Calculated properties

- (130)-oriented β-FeP4 surface, without spin polarization: r²SCAN (remark: may be polar) specific surface energy 1.4 J/m^2
- (110)-oriented orthorhombic Ge3SiO8 surface (Cmmm): r²SCAN specific surface energy 1.2 J/m^2
- (100)-oriented monoclinic Y8Pt8O27 surface (Cm): r²SCAN (remark: may be polar) specific surface energy 1.5 J/m^2
- (01-12)-oriented rhombohedral CaGdCoNi3 surface (R3m): r²SCAN specific surface energy 1.4 J/m^2
- (201)-oriented orthorhombic LiNiSi surface (Pnma), without spin polarization: r²SCAN specific surface energy 1.2 J/m^2
- Cu2VTe2 (R-3m), (10-14) surface: r2SCAN+rVV10 specific surface energy 0.8 J/m^2
- (01-14)-oriented trigonal Mo2F surface (P-3m1): r²SCAN specific surface energy 0.2 J/m^2
- SrSmFeO4 (Aem2), (113) surface: r2SCAN+U specific surface energy 1.3 J/m^2
- (101)-oriented monoclinic HfSn2S4 surface (C2/m): r2SCAN+rVV10 specific surface energy 0.2 J/m^2
- V2CH (R-3m), (0001) surface: r²SCAN specific surface energy 2.0 J/m^2
- (110)-oriented cubic HfTa3Ir4Sn4 surface (P-43m): r²SCAN specific surface energy 2.1 J/m^2
- (011)-oriented orthorhombic CaGdTiTaO7 surface (Imma): r²SCAN specific surface energy 1.3 J/m^2
- MgBe4Se5 (P21), (100) surface: r2SCAN+rVV10 specific surface energy 0.6 J/m^2
- (011)-oriented orthorhombic Ti3InN surface (Cmcm): r²SCAN specific surface energy 1.8 J/m^2
- (112)-oriented tetragonal CoNiSi4 surface (P4/mmm), without spin polarization: GGA-PBEsol specific surface energy 1.8 J/m^2
- (010)-oriented orthorhombic BeCN2 surface (Amm2): r2SCAN+rVV10 specific surface energy 0.2 J/m^2
- LaInSe2 (Amm2), (015) surface: r2SCAN+rVV10 specific surface energy 0.8 J/m^2
- (310)-oriented cubic La4Si3 surface (I-43d): r²SCAN specific surface energy 1.0 J/m^2
- (110)-oriented cubic K4HgGa12Sb4P6 surface (I-43m): r²SCAN specific surface energy 0.5 J/m^2
- (501)-oriented orthorhombic MgAl3SiP5 surface (C2221): r2SCAN+rVV10 specific surface energy 1.1 J/m^2
- (21-32)-oriented trigonal Mo2Tc surface (P-3m1): r2SCAN+rVV10 specific surface energy 3.3 J/m^2
- (10-11)-oriented hexagonal PaB12 surface (P63/mmc): r²SCAN specific surface energy 2.5 J/m^2
- (11-26)-oriented rhombohedral RhIrSe3 surface (R-3): r2SCAN+rVV10 specific surface energy 1.2 J/m^2
- Ba2Mn3GaAs4 (C222), (131) surface: r²SCAN specific surface energy 0.5 J/m^2